Calculated properties

| crystal | space group | theory | result |
|---|---|---|---|
| Y4AlS3 | Cmmm | r2SCAN | rigidity modulus 49.4 GPa; elastic modulus 123 GPa; negative ratio of transverse to axial strain 0.24; ρ_calc 4.38 g/cc; inverse volume compressibility 78.7 GPa; elastic anisotropy (universal index) 1.0 |
| SnSiS3 | #14 | r2SCAN | r2SCAN-calculated gap in the absence of spin-orbit effects 2.08 eV |
| KNi(SO4)2 | #147 | r2SCAN+U | formation energy from the elements -1.6 eV/atom |
| cadmium zinc telluride (CdZnTe2) | #8 | r2SCAN+rVV10 | electron DOS mass m_de 0.11 mₑ; N_C (300 K) 9.2e+17 cm⁻³; energy separation between the two lowest conduction bands 0.42 eV; m_h* 0.69 mₑ; DOS effective mass m*_DOS (holes) 0.83 mₑ; effective density of states in the valence band at room temperature 1.9e+19 cm⁻³ |
| zirconium gold carbide (Zr4AuC2) | #63 | r2SCAN | interband part of Im ε(ω) at a photon energy of 0.5 eV 51; interband part of Im ε(ω) at a photon energy of 0.75 eV 39; interband part of Im ε(ω) at a photon energy of 1 eV 31; interband part of Im ε(ω) at a photon energy of 1.25 eV 26; interband part of Im ε(ω) at a photon energy of 1.5 eV 19; interband part of Im ε(ω) at a photon energy of 2 eV 11 |
| CaCdInCl5 | C2/c | r2SCAN+rVV10 | energy above the hull (EAH) 68 meV/atom; cohesive energy (E_coh) 3.37 eV/atom; ρ_calc 3.13 g/cc |
| Ca-Ag-Au compound CaAgAu2 | #123 | r2SCAN | V/N 20 Å³ per atom |
| Zr-Pt-Ag compound Zr8Pt3Ag | #123 | r2SCAN | number of 4d electrons per zirconium atom in filled states 3.0; centre of gravity of the occupied Zr 4d states with respect to the Fermi energy -1.88 eV; number of 5d electrons per platinum atom in filled states 8.9; centre of gravity of the occupied Pt 5d states with respect to the Fermi energy -4.05 eV; number of 4d electrons per silver atom in filled states 9.7; centre of gravity of the occupied Ag 4d states with respect to the Fermi energy -5.35 eV |